Calculated properties

Calculations on Na2AgTlBr2Cl4 (P1) with LDA yield a formation energy of -1.24 eV/atom.
With MS2, we obtain for LiScAgAl (F-43m) a formation energy of -0.35 eV/atom.
Calculations on LaAl4 (I4/mmm) with PBEsol yield a formation energy of -0.34 eV/atom. Experiment gives LaAl4 (phase not stated) a formation enthalpy of -42.2 kcal/mol (298 K).
With GAM, we obtain for KNO2 (C2) a formation energy of -0.88 eV/atom. Experimentally, KNO2 (rhombic) has a formation enthalpy of -88.39 kcal/mol (298 K).